When gaseous MoCl5(NHtBu) (name: (tert-butylamido)pentachloromolybdenum) is calculated with PBE0-D3(BJ)//ωB97X-D3(BJ) (remark: not checked against measurements; the neutral has a lower form; the ion is at best metastable), the adiabatic ionization energy (the cation is rearranged) is 8.04 eV.
When gaseous AuBr2 (name: gold dibromide) is calculated with ωB97M-V//ωB97X-D3(BJ) (remark: not checked against measurements; includes a large, rough spin-orbit shift; a ground state's spin is unsure; the ion may have a lower form), the adiabatic ionization energy (the cation is rearranged) is 9.91 eV.
When gaseous PdOBr (name: bromooxopalladium) is calculated with r2SCAN-D4//ωB97X-D3(BJ) (remark: not checked against measurements; a ground state's spin is unsure), the adiabatic ionization energy is 10.13 eV.
When gaseous MnO (name: manganese monoxide) is calculated with ωB97M-V//ωB97X-D3(BJ) (remark: not checked against measurements; spin-contaminated), the adiabatic ionization energy is 8.49 eV.
When gaseous Co(CO)2(NH3) (name: amminedicarbonylcobalt) is calculated with ωB97M-V//ωB97X-D3(BJ) (remark: not checked against measurements), the adiabatic ionization energy is 5.59 eV.
When gaseous Ru(NH2)3 (name: triamidoruthenium) is calculated with ωB97M-V//ωB97X-D3(BJ) (remark: not checked against measurements; a ground state's spin is unsure), the adiabatic ionization energy is 7.64 eV.
We ran r2SCAN-D4//ωB97X-D3(BJ) on gaseous TeCl(NEtMe) (name: chloro(ethylmethylamido)tellurium) (remark: not checked against measurements; the ion is at best metastable) and found that its adiabatic ionization energy is 7.50 eV.
We ran ωB97M-V//ωB97X-D3(BJ) on gaseous MoH2Cl2 (name: dichlorodihydridomolybdenum) (remark: not checked against measurements; a ground state's spin is unsure) and found that its adiabatic ionization energy (the cation is rearranged) is 8.72 eV.
We ran r2SCAN-D4//ωB97X-D3(BJ) on gaseous MoO2Cl(OEt) (name: chloro(ethoxo)dioxomolybdenum) (remark: not checked against measurements; the ion is at best metastable) and found that its adiabatic ionization energy is 10.18 eV.
When gaseous SF5Cl (name: chloropentafluorosulfur) is calculated with B2GP-PLYP-D3(BJ)//ωB97X-D3(BJ), the adiabatic ionization energy is 11.81 eV and the adiabatic electron affinity is 2.66 eV.
When gaseous SiH3CH2CH2 is calculated with ωB97M-V//ωB97X-D3(BJ) (remark: not checked against measurements), the adiabatic ionization energy is 6.95 eV.
When gaseous Co(SiCl3)(CO)3 (name: tricarbonyl(trichlorosilyl)cobalt) is calculated with B2GP-PLYP-D3(BJ)//ωB97X-D3(BJ) (remark: not checked against measurements; the double hybrid and the other functionals disagree; spin-contaminated), the adiabatic ionization energy is 8.92 eV, the adiabatic electron affinity is 1.87 eV and the anion vertical detachment energy is 2.84 eV.
We ran ωB97M-V//ωB97X-D3(BJ) on gaseous Cu(NMe3) (name: (trimethylamine)copper) (remark: not checked against measurements) and found that its adiabatic ionization energy is 5.47 eV.
When gaseous Hf(NEt2) (name: (diethylamido)hafnium) is calculated with B2GP-PLYP-D3(BJ)//ωB97X-D3(BJ) (remark: not checked against measurements), the adiabatic ionization energy is 5.66 eV.
We ran r2SCAN-D4//ωB97X-D3(BJ) on gaseous iPrNH2 (name: isopropylamine) and found that its adiabatic ionization energy is 8.37 eV.
We ran CCSD(T)//ωB97X-D3(BJ) on gaseous CHFI (name: fluoroiodomethyl radical) and found that its adiabatic ionization energy is 8.06 eV.